Formula & Symmetry & System & Functional & Remark & Arrhenius activation energy at 300 °C of the net-transport (not tracer) diffusivity of whole formula units (along a) [eV] & Log10 of the net-transport (not tracer) diffusivity of whole formula units in cm²/s at 100 °C (along a) & Log10 of the net-transport (not tracer) diffusivity of whole formula units in cm²/s at 300 °C (along a) & Log10 of the net-transport (not tracer) diffusivity of whole formula units in cm²/s at 400 °C (along a) \\
\hline
ReAl6 & Cmcm & 0.2 at.% excess Al & PBEsol + transition-state theory with r²SCAN vibrations & the same calculation in r2SCAN missed its lab check on diffusion in compounds; a lower path may exist; may not be converged with the cell's size & 4.19 & -57.9 & -38.2 & -32.7 \\